[r2SCAN on HSE06 geometries] 2H-AlN, V_Al-Ga_Al complex, charge -2, spin 1/2, about Cs symmetry, nucleus: Al with 4 N at 1.88 to 1.90 Å, 4.6 Å from the atom with the most spin, mean of 2 alike: quadrupole coupling eQVzz/h of ²⁷Al = 2.11 MHz, net spin on the atom (in its Voronoi cell) = 0.003 electrons
[HSE] alpha-Al2O3 (space group R-3c), Zr on Al's site next to interstitial H, charge -1, spin 1/2, about C1 symmetry, nucleus: Al with 6 O at 1.85 to 2.01 Å, 3.44 Å from the atom with the most spin: quadrupole coupling eQVzz/h of ²⁷Al = -5.60 MHz, field-gradient asymmetry η = 0.28, net spin on the atom (in its Voronoi cell) = 0.003 electrons, net s spin on the atom (in its PAW sphere) = 0.002 electrons, net p spin on the atom (in its PAW sphere) = 0.001 electrons, net d spin on the atom (in its PAW sphere) = 0.001 electrons